Computed values

With harmonic transition-state theory on optB88-vdW//rev-vdW-DF2, we obtain for decomposition of surface-bound Mo(cyclo-CCHCHCHCH)(CH2CHCH2)(CO)2 to adsorbed Mo(CH2CHCH2)(CO)2 and adsorbed cyclo-CCHCHCHCH on molybdenum (321) (remark: the same calculation in rev-vdW-DF2 missed its lab check on barriers; an adsorbate's ring lies on the surface, and has nearly left its metal; the saddle has no imaginary mode on a rigid slab) a log10 of the forward rate constant in s⁻¹ at 200 °C of 7.2, a log10 of the forward rate constant in s⁻¹ at 300 °C of 8.3 and a log10 of the forward rate constant in s⁻¹ at 400 °C of 9.0.
With ωB97M-V//r2SCAN+rVV10, we obtain for the etch step *Ga + *AsH + HF(g) + NH3(g) → *Ga-F + *AsH-H + NH3(g) (HF splitting its H-F bond over Ga and AsH, with NH3 as the proton's relay) on GaAs(110), with one OH on each top Ga and one H on each top As (1.35 nm² cell) (remark: not checked against measurements; the surface is metastable, as it has a lower form) an initial-state coadsorption energy E_coads for both molecules (negative values indicate binding) of -1.36 eV.
With r²SCAN, we obtain for Ar migration by the interstitial mechanism in RhSi (Pnma) (at rest Ar takes a site of Si and pushes that atom out, at the highest saddle for diffusion along [010], Ar next to 2 Rh and 3 Si, host Si displaced off the lattice sites) a nearest Ar–Rh separation of 2.19 Å, a nearest Ar–Si separation of 2.53 Å, an Ar–vacancy distance (vacancy on the nearest ideal Si site) of 1.18 Å and an Ar jump distance of 2.80 Å.
With r2SCAN ΔSCF on r2SCAN+rVV10 geometries, we obtain for a C atom (in a molecule with no bond to the surface; bonded to 2 H and 2 C; one of 2 alike) of intact adsorbed Ru(EtCp)2 on bare MgO(100) (coverage 0.71 per nm²) (remark: its lab check passed, but had no case like this) a C 1s core-level binding energy (CLBE, from the surface's pre-adsorption vacuum level, aligned to one measured peak) of 289.86 eV.